First-principles data

Ga3PAs2 (P63mc, no. 186), (10-10) surface, 3.4 Å film by PET-MAD-S 1.6 (machine-learned potential) => E_surf 0.51 J/m2
tantalum dioxide (TaO2) (I41/amd, no. 141), (110) surface, 7.1 Å film by MACE-MPA-0 (machine-learned potential) => E_surf 1.54 J/m2
dihafnium sulfide (Hf2S) (P63/mmc, no. 194), (10-10) surface, 5.9 Å film by GGA-PBE => E_surf 2.01 J/m2
IrTiO4 (Cmmm, no. 65), (010) surface, 12.9 Å film by MACE-MPA-0 (machine-learned potential) => E_surf 0.57 J/m2
rock-salt lead telluride, (001) surface, 9.6 Å film by r²SCAN (remark: doubtful: it includes the strain energy of another functional's geometry) => E_surf 0.24 J/m2
Ta3CN2 (Amm2, no. 38), (010) surface, 13.7 Å film by MACE-MPA-0 (machine-learned potential) => E_surf 2.34 J/m2
Ga2AlP3 (Imm2), (100) surface, 3.9 Å film by GGA-PBE (remark: doubtful: it includes the strain energy of another functional's geometry) => E_surf 0.67 J/m2
alumina (Al2O3) (P3121, no. 152), (0001) surface, 8.3 Å film by GGA-PBEsol => E_surf 1.48 J/m2 [experimental value: Al2O3 (phase not stated): mean surface energy 0.905 J/m² (polycrystal)]
MgCdZn2O4 (Amm2), (010) surface, 4.0 Å film by PBE+D3(BJ) (remark: doubtful: it includes the strain energy of another functional's geometry) => E_surf 2.86 J/m2
In4AlP3Sb2 (R3m), (11-20) surface, 8.6 Å film by r²SCAN (remark: doubtful: it includes the strain energy of another functional's geometry) => E_surf 0.55 J/m2
indium nitride (InN), (10-10) surface, 9.3 Å film by PET-OMat-S (machine-learned potential) => E_surf 1.18 J/m2
Heusler Co2FeSi, (110) surface, 7.8 Å film by GGA-PBE (remark: doubtful: it includes the strain energy of another functional's geometry) => E_surf 1.86 J/m2
thallium indium disulfide-II (R-3m, no. 166), (11-20) surface, 3.8 Å film by PET-MAD-S 1.6 (machine-learned potential) => E_surf 0.21 J/m2
rhombohedral lanthanum oxyfluoride, (0001) surface, 13.4 Å film by SevenNet-0 (machine-learned potential) => E_surf 0.81 J/m2
gallium arsenide (GaAs), (110) surface, 12.1 Å film by PBE+D3(BJ) (remark: doubtful: it includes the strain energy of another functional's geometry) => E_surf 0.82 J/m2 [experimental value: surface energy 0.86 J/m² (zinc-blende, (110) face)]
CoReP (Pnma, no. 62), (010) surface, 7.5 Å film by SevenNet-l3i5 (machine-learned potential) => E_surf 1.72 J/m2
ilmenite-type magnesium metastannate, (0001) surface, 4.7 Å film by GGA-PBEsol => E_surf 0.94 J/m2
alpha-cristobalite-like carbon dioxide, (100) surface, 6.1 Å film by LDA (remark: doubtful: it includes the strain energy of another functional's geometry) => E_surf 0.09 J/m2
lanthanum monosilicide (LaSi) (Cmcm, no. 63), (100) surface, 9.2 Å film by SevenNet-l3i5 (machine-learned potential) => E_surf 0.96 J/m2
La2OS2 (Pnma), (010) surface, 4.1 Å film by PBE+D3(BJ) (remark: doubtful: it includes the strain energy of another functional's geometry) => E_surf 0.89 J/m2
InAl4P3As2 (R3m), (11-20) surface, 4.0 Å film by r2SCAN+rVV10 (remark: doubtful: it includes the strain energy of another functional's geometry) => E_surf 0.80 J/m2
brookite titanium dioxide (Pbca, no. 61), (010) surface, 13.9 Å film by r²SCAN => E_surf 1.14 J/m2 [experimental value: TiO2 (brookite, Pbca): mean surface energy 1 J/m² (calorimetry)]
VHfO4 (Pc, no. 7), (010) surface, 4.9 Å film by PET-OMat-S (machine-learned potential) => E_surf 0.73 J/m2
ZnNaP (P4/nmm, no. 129), (100) surface, 8.0 Å film by SevenNet-l3i5+D3(BJ) (machine-learned potential) => E_surf 0.72 J/m2